crystal; symmetry; case; method; remark; result
ScCu2O4; I41/a; -; PBEsol+DMFT; -; "largest long-lived d-shell local moment in the paramagnetic state 0.331 Bohr magnetons; maximum instantaneous local moment of a d shell 0.861 Bohr magnetons"
Co2AsTe2; P63/mmc; sheet, 1 layer; PBEsol+DMFT; -; "largest long-lived d-shell local moment in the paramagnetic state 0.098 Bohr magnetons; maximum instantaneous local moment of a d shell 1.347 Bohr magnetons; quasiparticle mass enhancement 1/Z 1.270"
La2FeSnO6; R-3; (11-20) surface, 11.6 Å film; PBEsol+DMFT; not the ground state; "largest long-lived d-shell local moment in the paramagnetic state 4.690 Bohr magnetons; maximum instantaneous local moment of a d shell 4.720 Bohr magnetons"
VCrFeSi; F-43m; neutral Si(Cr) defect, supercell size: 32 atoms; PBEsol+DMFT; -; "largest long-lived d-shell local moment in the paramagnetic state 0.338 Bohr magnetons; maximum instantaneous local moment of a d shell 1.865 Bohr magnetons"
copper aluminate (CuAl2O4); I41/amd; Zn(Cu) defect, 1 out of 4; PBEsol+DMFT; -; "largest long-lived d-shell local moment in the paramagnetic state 0.947 Bohr magnetons; maximum instantaneous local moment of a d shell 0.975 Bohr magnetons"
Y2CoNi3As4; C222; -; PBEsol+DMFT; -; "largest long-lived d-shell local moment in the paramagnetic state 0.645 Bohr magnetons; maximum instantaneous local moment of a d shell 1.486 Bohr magnetons"
Ti2NbCo; Cmmm; -; PBEsol+DMFT; -; "largest long-lived d-shell local moment in the paramagnetic state 0.246 Bohr magnetons; maximum instantaneous local moment of a d shell 1.758 Bohr magnetons; quasiparticle mass enhancement 1/Z 1.272"
nickel aluminate (NiAl2O4); I41/amd; Ag(Ni) defect, 1 out of 4; PBEsol+DMFT; -; "largest long-lived d-shell local moment in the paramagnetic state 1.937 Bohr magnetons; maximum instantaneous local moment of a d shell 1.956 Bohr magnetons"
CrAu8Ag2; P-1; -; PBEsol+DMFT; not the ground state; "largest long-lived d-shell local moment in the paramagnetic state 4.473 Bohr magnetons; maximum instantaneous local moment of a d shell 4.536 Bohr magnetons"
CoNiCu3; Imm2; -; PBEsol+DMFT; -; "largest long-lived d-shell local moment in the paramagnetic state 1.162 Bohr magnetons; maximum instantaneous local moment of a d shell 1.683 Bohr magnetons; quasiparticle mass enhancement 1/Z 2.780"
Co2PtNiAl4; R-3m; neutral Co(Ni) defect, supercell size: 32 atoms; PBEsol+DMFT; -; "largest long-lived d-shell local moment in the paramagnetic state 0.446 Bohr magnetons; maximum instantaneous local moment of a d shell 1.375 Bohr magnetons"
Ir7Co; Fm-3m; Pd(Co) defect, 1 out of 4; PBEsol+DMFT; -; "largest long-lived d-shell local moment in the paramagnetic state 0.789 Bohr magnetons; maximum instantaneous local moment of a d shell 1.658 Bohr magnetons"
K2ScRuO6; Fm-3m; -; PBEsol+DMFT; -; "largest long-lived d-shell local moment in the paramagnetic state 0.372 Bohr magnetons; maximum instantaneous local moment of a d shell 1.733 Bohr magnetons"
Ti2VGe2(1 0 0) surface; P4/mbm; 6.5 Å slab; PBEsol+DMFT; -; "largest long-lived d-shell local moment in the paramagnetic state 2.050 Bohr magnetons; maximum instantaneous local moment of a d shell 2.681 Bohr magnetons"
Ti4IrCu; -; slab cut parallel to the (110) plane, thickness ≈ 8 Å, Li substituted for the outermost Cu; PBEsol+DMFT; -; "largest long-lived d-shell local moment in the paramagnetic state 0.673 Bohr magnetons; maximum instantaneous local moment of a d shell 1.825 Bohr magnetons; quasiparticle mass enhancement 1/Z 1.359"
Hf3CrAl2C2; P3m1; Si(C) defect (next to 3 Cr and 3 Hf), 1 out of 8; PBEsol+DMFT; -; "largest long-lived d-shell local moment in the paramagnetic state 1.361 Bohr magnetons; maximum instantaneous local moment of a d shell 2.473 Bohr magnetons"
Mn2ZnC; R-3m; Ge substituting for C, 1 in 7; PBEsol+DMFT; -; "largest long-lived d-shell local moment in the paramagnetic state 2.233 Bohr magnetons; maximum instantaneous local moment of a d shell 2.750 Bohr magnetons"
FeCo2InN; P2/m; -; PBEsol+DMFT; -; "largest long-lived d-shell local moment in the paramagnetic state 1.654 Bohr magnetons; maximum instantaneous local moment of a d shell 2.237 Bohr magnetons"
YFe3Ni2; P6/mmm; -; PBEsol+DMFT; -; "largest long-lived d-shell local moment in the paramagnetic state 1.957 Bohr magnetons; maximum instantaneous local moment of a d shell 2.435 Bohr magnetons"
K2NiTe2; C2/m; -; PBEsol+DMFT; -; "largest long-lived d-shell local moment in the paramagnetic state 0.050 Bohr magnetons; maximum instantaneous local moment of a d shell 0.913 Bohr magnetons"
T′-lanthanum cuprate; -; -; PBEsol+DMFT; -; "largest long-lived d-shell local moment in the paramagnetic state 0.153 Bohr magnetons; maximum instantaneous local moment of a d shell 0.728 Bohr magnetons"
Fe5Co4Ni; P4/m; -; PBEsol+DMFT; -; "largest long-lived d-shell local moment in the paramagnetic state 2.301 Bohr magnetons; maximum instantaneous local moment of a d shell 2.606 Bohr magnetons"
B1 chromium nitride; -; Sc(Cr) defect, 1 out of 16; PBEsol+DMFT; not the ground state; "largest long-lived d-shell local moment in the paramagnetic state 2.791 Bohr magnetons; maximum instantaneous local moment of a d shell 3.011 Bohr magnetons"
Zr2TiGa2; P4/mbm; -; PBEsol+DMFT; -; "largest long-lived d-shell local moment in the paramagnetic state 0.648 Bohr magnetons; maximum instantaneous local moment of a d shell 1.705 Bohr magnetons; quasiparticle mass enhancement 1/Z 1.341"